{"compound": "NbPt₂Ag", "space_group": "P4/mmm", "method": "rev-vdW-DF2", "remark": "doubtful: it includes the strain energy of another functional's geometry", "formation energy [eV atom⁻¹]": -0.3}
{"compound": "MnP-type nickel monosilicide", "system": "-2% uniaxial deformation along [100]", "method": "DFT-HSE06", "calculated VBM–CBM gap [eV]": 0.0, "experimental value": "unstrained NiSi (Pnma): band gap = 0 eV (metallic, no gap)"}
{"compound": "RhPt₃", "space_group": "I4/mmm", "method": "DFT-PBEsol", "basal-plane ρe-ph at 300 K [μΩ-cm]": 9.062, "phonon-limited resistivity along the c axis at 300 K [μΩ-cm]": 11.13, "λ": 0.528, "electron mean free path (EMFP) at 300 K [nm]": 4.596}
{"compound": "MgRhAgGa", "space_group": "F4̄3m", "method": "PET-OMAD-S (machine-learned potential)", "bulk modulus B [GPa]": 122}
{"compound": "Cd4SSe2Te", "space_group": "P4/mmm", "method": "DFT-r2SCAN", "DOS within ~0.2 eV of EF [states/eV per atom]": 0.092}
{"compound": "Ge3C", "space_group": "P-4m2", "method": "optPBE-vdW", "softest optical mode frequency at q = 0 (negative if unstable) [cm-1]": 96.99}
{"compound": "rock-salt gallium(III) nitride", "space_group": "Fm3̄m", "system": "(111) plane strained biaxially by -3%, remaining dimensions unchanged", "method": "DFT (LDA)", "strain energy [meV atom⁻¹]": 39.67, "average in-plane stress (tensile positive) [GPa]": -24.23}
{"compound": "LiTlHfF₆", "space_group": "P312", "method": "WC", "calculated min. direct gap [eV]": 5.820}
{"compound": "CsCoS₂", "space_group": "Immm", "system": "-3.6% uniaxial deformation along [001]", "method": "DFT-PBEsol", "net magnetic moment μ [μ_B/atom]": 0.1}
{"compound": "AgZn₃InS₅", "space_group": "P1", "method": "optB88-vdW", "calculated min. direct gap [eV]": 1.204}
{"compound": "vanadium dioxide", "space_group": "P6₃mc", "method": "rVV10", "mass per unit volume [g cm⁻³]": 4.165, "average nearest-neighbour interatomic distance [Å]": 1.952, "a-axis length [Å]": 2.909, "unit cell dimension c [Å]": 9.023, "⟨d⟩ from the O site to its 3 NNs [Å]": 1.952, "experimental value": "VO2 (P21/c): density = 4.65 g/cm³ (specific gravity)"}
{"compound": "Y₂Sc₂Si₂N", "space_group": "I4/mmm", "method": "HISS", "calculated VBM–CBM gap [eV]": 0.0}
{"compound": "Mg₂VN₃", "space_group": "C2/c", "method": "DFT-r2SCAN", "atomic volume [Å3/atom]": 11}
{"compound": "YNi₄Ge", "space_group": "Cmmm", "method": "DFT-PBEsol", "remark": "without LO-TO splitting", "highest phonon wavenumber at q = 0 (without LO–TO splitting) [cm-1]": 322}
{"compound": "In₄S₄TeSe", "space_group": "Imm2", "system": "[010]–[001] shear strain: +1.5%", "method": "TPSSh", "calculated VBM–CBM gap [eV]": 2.3}
{"compound": "Cu₂CdGeS₂Te₂", "space_group": "Fmm2", "method": "GW (G₀W₀@HSE06)", "calculated min. direct gap [eV]": 0.774}